an O vacancy near the interface of orthorhombic Hf0.5Zr0.5O2(100) on amorphous SiO2, 5.9 Å into the orthorhombic Hf0.5Zr0.5O2 from interface 1, at a site bonded to 1 Hf + 2 Zr; HSE (remark: one site in one model; this method missed its lab check); vertical level above valence band of orthorhombic Hf0.5Zr0.5O2 (charge +1 to 0): 4.98 eV; energy gained by relaxing the defect in charge state 0 from the geometry of charge state +1: 0.90 eV; vertical level above valence band of orthorhombic Hf0.5Zr0.5O2 (charge 0 to +1): 3.09 eV; energy gained by relaxing the defect in charge state +1 from the geometry of charge state 0: 0.99 eV; configuration coordinate displacement ΔQ for the +1/0 transition: 3.0 amu^½ Å